Q: What does GGA-PBEsol give for the neutral N vacancy (V_N) (next to 3 W and 2 Zr) in zirconium tungsten nitride (ZrWN2) in #187 (32-atom cell)?
A: The average outward relaxation of the first-neighbor shell around the defect is 0.057 angstrom and the maximum host-atom displacement is 0.138 angstrom.

Q: What does GGA-PBE give for the neutral Zn vacancy (V_Zn) in wurtzite OZn (36-atom cell)?
A: The average outward relaxation of the first-neighbor shell around the defect is 0.213 angstrom and the maximum host-atom displacement is 0.231 angstrom.

Task: estimate the GGA-PBEsol result for a neutral W-on-Ta antisite (W_Ta) (site 1 of 2) in tantalum tungsten molybdenum carbide (Ta2WMoC4) in #38 (24-atom cell).
Answer: average outward relaxation of the first-neighbor shell around the defect -0.028 angstrom and maximum host-atom displacement 0.029 angstrom

Task: estimate the GGA-PBEsol result for a neutral Pb-on-Te antisite (Pb_Te) (site 2 of 2) in Pb5SeTe4 in #139 (30-atom cell).
Answer: average outward relaxation of the first-neighbor shell around the defect -0.005 angstrom and maximum host-atom displacement 0.206 angstrom